DFT results

| Compound | Space group | Case | Functional | Remark | Result |
|---|---|---|---|---|---|
| Ir1 La2 Lu4 Te2 | Amm2 | - | MACE-MPA-0 (machine-learned potential) | - | heat of formation -0.79 eV per atom |
| Ni1 Pt1 Ta4 | P4/mcc | - | BEEF-vdW | doubtful: it includes the strain energy of another functional's geometry | heat of formation -0.27 eV per atom |
| As1 Cu1 Zn1 | P6$_3$mc | (11$\bar{2}$0)-oriented surface, film 4.1 angstroms in thickness | r²SCAN | - | average nearest-neighbour interatomic distance 2.371 Å; distance between the top and bottom atomic planes of the slab 3.109 Å; shortest interatomic distance 2.369 Å |
| Ga2 S1 Se1 | Pmn2$_1$ | ultrathin sheet, layer number N = 1 | sX-LDA | - | valence band maximum below the vacuum level 6.54 eV |
| Cu4 Rh1 Sc1 | F$\bar{4}$3m | neutral antisite scandium on the rhodium sublattice, 24-atom supercell, referenced to the pure elements | PBEsol | - | E$_f$ 0.08 eV |
| Cs2Tl3Br5 | C2/m | S substituting for Br (next to 2 Tl), 1 in 15 | r²SCAN | - | calculated max. energy gap near E$_F$ 1.894 eV; calculated HOMO-LUMO gap 0.711 eV |
| Al2 Hf1 O9 Sr3 | P$\bar{3}$m1 | neutral vacant strontium site (site 1 of 2), 45-atom supercell, referenced to the pure elements | WC | doubtful: it includes the strain energy of another functional's geometry | E$_f$ 9.88 eV |
| Ca2 Co3 O8 | C2/m | chlorine substituting for oxygen (site 1 of 3), site fraction 1/16 | r²SCAN | - | length of lattice vector a 10.82 Å; lattice constant b 5.808 Å; c-axis length 4.952 Å; mean distance between the dopant and its 3 nearest neighbours 2.316 Å; per-atom volume change ΔV/V$_0$ 3.432 % |
| Ag7 Au3 Sn1 | P3m1 | neutral antisite silver on the gold sublattice, 33 atoms/cell | PBEsol | - | DOS near E$_F$ (about ±0.4 eV) 0.286 states/eV per atom |
| Ge1 Si2 Ti2 V1 | Cmmm | (010)-oriented surface, film 8.6 angstroms in thickness | optB88-vdW | - | DOS near E$_F$ (about ±0.2 eV) 0.705 states/eV per atom |
| Nb3 Pt2 Ta2 Ti1 | C2 | - | HSE06 | doubtful: it includes the strain energy of another functional's geometry | heat of formation -0.58 eV per atom |
| F3 In1 Tl1 | I4/mmm | (100)-oriented surface, film 8.6 angstroms in thickness | r²SCAN | - | conduction band minimum below the vacuum level 2.95 eV |
| Ag1 Cu9 | P4/m | - | r²SCAN | - | heat of formation 0.04 eV per atom |
| Ba$_3$SiO$_5$ (tribarium silicate) | P$\bar{4}$3m | neutral vacant oxygen site (4-fold site), 36 atoms/cell | r²SCAN+rVV10+SOC | - | calculated max. energy gap near E$_F$ 2.390 eV; calculated HOMO-LUMO gap 2.390 eV |
| Ca3Ga4Si2 | C2/m | (001) surface, 16.5 Å film | r²SCAN+D3(BJ)-ATM | - | DOS near E$_F$ (about ±0.2 eV) 0.252 states/eV per atom |
| Pt3SeS5 | Cm | - | LDA | - | calculated lowest direct band-gap energy E$_{dir}$ 0.701 eV |